Computed values

Compound  Space group  Case  Theory  Remark  Density of states within about 0.4 eV of the Fermi level [states/eV per atom]
NbMo3Se8  Imm2, No. 44  W atom occupying a Mo lattice site (site 2 of 2), 1 in 6  r²SCAN+rVV10  doubtful: the average over energy may be far from the value at the Fermi level itself, and can even change the other way  0.256
HfTi7Si8  Pm  neutral H interstitial, 32-atom cell  PBEsol  -  0.397
Ti4Mn2BeOs  P4/mmm, No. 123  -  PBEsol  doubtful  0.830
WHf3S5Se3  Pm  -  PBE+D3(BJ)  -  0.380
hexagonal ReB2  -  -  PBEsol  -  0.220
6R-TaS2  -  neutral S monovacancy (site 1 of 4), 24-atom cell  rVV10  -  0.574
PtTl2  I4/mcm, No. 140  neutral H interstitial, 24-atom cell  LDA  -  0.424
ordered Hf0.5Ti0.5C  R-3m, No. 166  Nb atom occupying a Hf lattice site, 14.3% Nb  PBE  -  0.175